[MS2] ordered In0.4Ga0.6As0.6Sb0.4 in R3m, rhombohedral (remark: doubtful: it includes the strain energy of another functional's geometry): ΔHf = -0.1 eV/atom
[PBE] CrZn2Ge2 in Imm2, orthorhombic (remark: doubtful: it includes the strain energy of another functional's geometry): ΔHf = 0.3 eV/atom
[WC] BiSrBa in Imm2, orthorhombic (remark: doubtful: it includes the strain energy of another functional's geometry): ΔHf = -0.8 eV/atom
[PBE] PbGeSi4 in P3m1, trigonal: ΔHf = 0.2 eV/atom
[PET-OMat-S (machine-learned potential)] 10H-zinc sulfide, started as P63mc: ΔHf = -0.8 eV/atom [experimental value: ZnS (sphalerite, F-43m): formation enthalpy = -205.98 kJ/mol (298.15 K)]
[PBE] Ti2NBr in P-6m2: ΔHf = -0.8 eV/atom
[r2SCAN] bridgmanite (MgSiO3) in Pnma (remark: doubtful: it includes the strain energy of another functional's geometry): ΔHf = -2.9 eV/atom [experimental value: formation enthalpy = -1450 kJ/mol (perovskite, 298 K)]
[LDA] In2GaAlSb4 in P3m1 (remark: doubtful: it includes the strain energy of another functional's geometry): ΔHf = -0.1 eV/atom
[PBEsol] Mn2ZnS3 in C2/m, C2/m order (remark: not the ground state): ΔHf = -0.5 eV/atom
[WC] Nb4GeC3 in P-43m, cubic: ΔHf = 0.2 eV/atom
[PBE] ordered Ge0.75Sn0.25Te in P4/mmm, tetragonal: ΔHf = -0.1 eV/atom
[r2SCAN] ordered Hf0.25Zr0.25Ti0.5O2 in C222, orthorhombic: ΔHf = -3.6 eV/atom